Ge, substitutional Ru, at the measured lattice, charge -1, spin 1/2, about C3v symmetry, nucleus: Ge with 4 Ge at 2.44 to 2.45 Å, 10.16 Å from the atom with the most spin, mean of 3 alike; HSE (remark: sensitive to the k-mesh); Voronoi atomic spin population ρ: 0.008 electrons; net s-electron spin within the atom's projector augmented-wave sphere: 0.003 electrons; spin-up minus spin-down p occupation in the atom's PAW sphere: 0.002 electrons
hydroxylated α-Al2O3(0001), with 15.3 bridging OH per nm², band of the O-H stretch of hydrogen-bonded OH bonded to two Al (the lower in wavenumber of 2 such; one mode per cell) at the reacting site after the step O-H* + SiPh(OMe)3 → O-SiPh(OMe)2* + MeOH, 1.4 nm² cell; rev-vdW-DF2 (remark: the product may have lower forms); average length of the stretching bonds: 0.981 Å
the gas-phase dissociation MgCp(NHtBu)⁺ → MgCp + NHtBu⁺ (rearranged); ωB97M-V//ωB97X-D3(BJ) (remark: not checked against measurements); dissociation energy at 0 K: 1.12 eV
Zn/Si co-doped zinc-blende Al₀.₆₇Sc₀.₃₃N (2.08% Zn and 2.08% Si, as fractions of cation sites), no applied stress, one SQS realization with cell contents Al₃₀Sc₁₆SiZnN₄₈; GGA-PBEsol (remark: not checked against measurements); energy relative to the wurtzite phase: 95.9 meV per formula unit
dissociation of SiH₃N(CH₃)₂* into SiH₂N(CH₃)₂* and H* on the Si-terminated (112) surface of tetragonal WSi₂ precovered with 14.5 Si/nm², lateral cell area: 1.24 nm²; optB88-vdW//rev-vdW-DF2 (remark: the same calculation in rev-vdW-DF2 missed its lab check on clean surfaces' barriers; the search may have missed a lower arrangement of the layer; it binds differently on the clean surface); ΔΔE_TS (covered − clean, each vs. gas phase): 0.51 eV
SiO₂(101) (α-cristobalite, 4.9 single silanols/nm²), band of the bend of CH bonded to two C and Hf (mixed with the Si-O stretch of OH bonded to Si; the 5th highest in wavenumber of 6 such; 5 modes per cell) at the reacting site after the step O-H* + HfCp2Cl2 → O-Hf(C5H5)2Cl* + HCl, A_cell = 1.6 nm²; GGA-PBEsol (remark: not checked against measurements; the product may have lower forms; rough, from few k-points); total in-plane IR intensity per cell (both components added): 110 km/mol
m-HfO₂, N–N defect pair (N_O–N_O), at O sites with 3 Hf neighbors (average 2.08 Å) and 3 Hf neighbors (average 2.08 Å), spin moment 1 μB in the +1 charge state and 0 μB in the 0 charge state; HISS (remark: it has rearranged away from the named sites; one charge is never the lowest (negative U)); mass-weighted lattice relaxation ΔQ between the +1 and 0 charge states: 4.61 amu^½ Å; maximum displacement of any atom between the q = +1 and q = 0 geometries: 0.41 Å
the reaction HCl* → Cl* + H* on Si-terminated IrSi(011) (axes b < a < c) precovered with 10.2 P per nm², 1.57 nm² cell; rev-vdW-DF2 (remark: this method missed its lab check on clean surfaces' barriers; the surface itself rearranges; the layer rearranges into a higher form than its reference, and a lower one may exist; an adsorbed state may be short-lived); reverse reaction barrier with respect to separately adsorbed products: 0.75 eV
near-interface H interstitial in GeO₂/Ge(001), depth 7.7 Å in Ge (interface 2), bonded to 2 Ge in charge state +1 and to 1 Ge in charge state -1; TASK (remark: one site in one model; a metastable level in HSE06; its depth differs with its charge; the same calculation in HSE06 missed its lab check); ε(0/-1) − E_VBM, Ge: 0.25 eV
clean W(110) surface after addition of 4.7 O/nm², recoil ejection of W from the surface, 0 K, 0.85 nm² cell, W kicked outward along the normal, 10 W-W and 2 W-O bonds to the surface, 1.15 Å below the topmost atom; r²SCAN molecular dynamics (remark: this method missed its lab check on differences between elements' cohesive energies; the free atom's calculated spin isn't the real one's; it probably has to squeeze past another atom); minimum recoil energy for ejection: 12.2 eV; recoil threshold energy normalised by the frozen-atom removal energy: 1.12
non-crystalline Ga₂O₃, Ga atom (bonded to 4 O; to 5 O without the defect; 2.28 Å from the defect) at an O vacancy (charge 0; the missing O was bonded to 3 Ga; nearest metals Ga at 1.4 Å, Ga at 1.5 Å, Ga at 2.3 Å, Ga at 3.3 Å and Ga at 3.3 Å); r²SCAN (remark: such values missed their lab check; a learned potential made the glass); ⁷¹Ga NMR quadrupolar coupling parameter C_Q: -28.8 MHz; asymmetry parameter η of the electric field gradient tensor: 0.45
AlN, Mn replacing Al, charge +1, spin 3/2, about Cs symmetry, nucleus: N with 1 Mn at 1.87 Å and 3 Al at 1.93 to 1.95 Å, 1.87 Å from the atom with the most spin, mean of 2 alike; HSE; ¹⁴N principal hyperfine coupling constant (smallest in magnitude): -0.10 MHz; ¹⁴N HFC principal value A_ii (second largest in magnitude): -1.51 MHz; largest-magnitude principal value of the ¹⁴N hyperfine tensor: -8.51 MHz; core-polarization contribution to the ¹⁴N isotropic hyperfine coupling constant: 1.64 MHz